Computed values

PBEsol predicts that SnGe2SeTe2 (space group P3m1) has a ΔEf of -0.20 eV atom⁻¹.
PET-MAD-S 1.6 (machine-learned potential) predicts that AgNbP2 (space group R-3m) (remark: doubtful: it relaxed to a cell whose proportions differ from the given one's by over 8%) has a ΔEf of -0.23 eV atom⁻¹.
PBEsol gives La2Ni2I (space group P-6m2) a ΔEf of -0.79 eV atom⁻¹.
r2SCAN gives Sb6C5Se5 (space group Cm) (remark: doubtful: it includes the strain energy of another functional's geometry) a ΔEf of 0.66 eV atom⁻¹.
PBE+D3(BJ) gives LiCH3S3 (space group Pna21) a ΔEf of -0.27 eV atom⁻¹.
PBE+U gives orthorhombic Ir₃CrO₆ (space group Cmmm, #65) a ΔEf of -1.23 eV atom⁻¹.
PET-MAD-S 1.6 (machine-learned potential) gives trigonal SnSi₂CGe₂ (space group P3m1, #156) (remark: doubtful: it includes the strain energy of another functional's geometry) a ΔEf of 0.40 eV atom⁻¹.
LDA gives trigonal SnWS₄ (space group P3m1, #156) (remark: doubtful: it includes the strain energy of another functional's geometry) a ΔEf of -0.51 eV atom⁻¹.